First-principles data

rev-vdW-DF2//r2SCAN+rVV10 gives the reaction [C8H17O3P]H* + Ru(EtCp)2 → [C8H17O3P]Ru(EtCp)* + EtCpH (Ru(EtCp)2 = bis(ethylcyclopentadienyl)ruthenium) at a full inhibitor layer of octylphosphonic acid (bound by OctPO3H2 → PC8H18O3* + ½ H2; 5.4 per nm²), less one molecule per cell, on Cu(111) (clean surface) (supercell area of 1.48 nm²) (remark: not checked against measurements; from a constrained structure, not a true saddle; the reference layer relaxed to a lower form) a transition-state energy (relative to the separated reactants) of 7.26 eV and an activation barrier (from the adsorbed state) of 7.69 eV.
rev-vdW-DF2//r2SCAN+rVV10 predicts that the reaction [C4H9S]* + WF6 → F* + [C4H9S]WF5 at a full inhibitor layer of butanethiol (bound by BuSH → C4H9S* + ½ H2; 5.6 per nm²), less one molecule per cell, on bare TiN(100) (1.78 nm² cell) (remark: not checked against measurements; the reference layer relaxed to a lower form; the top may be a constrained point on the way into the layer) has a transition-state energy (relative to the separated reactants) of 0.34 eV.
optB88-vdW//r2SCAN+rVV10 gives the reaction O-H* + ZrCp(NMe2)3 → O-Zr(C5H5)(NMe2)2* + HNMe2 (ZrCp(NMe2)3 = (cyclopentadienyl)tris(dimethylamido)zirconium) at a full inhibitor layer of (dimethylamino)trimethylsilane (bound by SiMe3(NMe2) + H* → SiC3H9* + C2H7N; 2.5 per nm²), less one molecule per cell, on a-HfO₂ with an OH site density of 6.7 sites/nm² (supercell area of 1.19 nm²) (remark: not checked against measurements; a higher saddle may lie on the way; an unconfirmed saddle; one patch of a glass that a learned potential made) a transition-state energy (relative to the separated reactants) of -0.68 eV and an activation barrier (from the adsorbed state) of 0.76 eV.
rev-vdW-DF2//r2SCAN+rVV10 gives the reaction [C8H17S]* + Hf(NMe2)4 → NMe2* + [C8H17S]Hf(NMe2)3 (Hf(NMe2)4 = tetrakis(dimethylamido)hafnium) at a full inhibitor layer of 1-octanethiol (bound by OctSH → C8H17S* + ½ H2; 6.1 per nm²), less one molecule per cell, on W(110) (clean surface) (supercell area of 1.48 nm²) (remark: not checked against measurements; an inhibitor lifts off the surface, over an unknown barrier; from a constrained structure, not a true saddle) a transition-state energy (relative to the separated reactants) of 6.20 eV and an activation barrier (from the adsorbed state) of 6.72 eV.
ωB97M-V//r2SCAN+rVV10 gives the reaction [C6H5O]* + HfCl4 → Cl* + [C6H5O]HfCl3 at a full inhibitor layer of phenol (bound by phenol + OH* → C6H5O* + H2O; 4.1 per nm²) on amorphous SiO2 with 4.1 OH per nm² (1.45 nm² cell) (remark: not checked against measurements; one patch of a glass that a learned potential made; the slab has a lower form) a transition-state energy (relative to the separated reactants) of 1.52 eV, an activation barrier (from the adsorbed state) of 2.16 eV, a reaction energy (from the separated reactants to the adsorbed products) of 0.06 eV and a reaction energy (from the separated reactants to the separated products) of 0.79 eV.
optB88-vdW//r2SCAN+rVV10 gives the reaction C8H17S* + H2 → OctSH + H* at a full inhibitor layer of 1-octanethiol (bound by OctSH → C8H17S* + ½ H2; 5.7 per nm²) on bare Ru(0001) (1.57 nm² cell) (remark: r2SCAN+rVV10 missed its lab check on layers' densities and losses; a lower path may exist) a transition-state energy (relative to the separated reactants) of 0.84 eV and a largest barrier from a minimum on the path itself of 1.31 eV.